First-principles data

## trigonal CoIrSb$_2$ (No. 164)
DFT-r2SCAN results
⟨q$_{Bader}$⟩(Co): -0.04 e
⟨q$_{Bader}$⟩(Ir): -0.85 e
⟨q$_{Bader}$⟩(Sb): 0.44 e

## TiMn (Pm-3m)
DFT-r2SCAN results
Ti–Mn nearest-neighbor distance: 2.62 angstrom

## monoclinic Pd$_6$Au$_2$Sb (No. 12), recoil-free γ-ray resonance absorption by antimony-121
DFT-r2SCAN results
isomer shift (IS) at the Sb site relative to InSb: 0.23 mm/s
electric quadrupole interaction parameter eQV_zz for antimony: 4.21 mm/s
EFG V$_{zz}$ (Sb): -9.60 ×10²¹ V/m²
quadrupole asymmetry parameter for antimony: 0.79

## TiMoSn4 (I4/mcm)
DFT-r2SCAN results
bare plasma frequency ω$_{pl}$: 2.64 eV
root mean square (RMS) electron velocity on the Fermi surface: 4.36 ×10⁵ m/s
ρλ: 35.7 ×10⁻¹⁶ Ω m²
min. plasma freq.: 2.46 eV
max. plasma freq.: 2.73 eV
ρλ product along the best axis: 34.7 ×10⁻¹⁶ Ω m²

## monoclinic CuClF$_4$ (No. 13)
r²SCAN+rVV10 shifted to the HSE06 gap results
zero-frequency electronic refractive index: 2.37
electronic part of the relative permittivity (ε$_{el}$): 5.61
zero-frequency electronic birefringence Δn(0): 1.118
Δn at 589 nm: 1.909
energy at which direct absorption first reaches 1 per micrometre: 1.46 eV
theoretical energy difference ΔE (absorption onset minus band gap): 0.00 eV

## orthorhombic UTeSe (No. 62)
DFT-HSE06 results
theoretical direct gap E$_g$^dir: 0.17 eV

## YPSe4 (P-1)
r²SCAN+rVV10 results
⟨q$_{Bader}$⟩(Y): 1.96 e
⟨q$_{Bader}$⟩(P): 0.51 e
⟨q$_{Bader}$⟩(Se): -0.62 e

## Ag4AuZn4 (I4/mmm)
DFT-r2SCAN results
ΔH$_f$: -0.1 eV/atom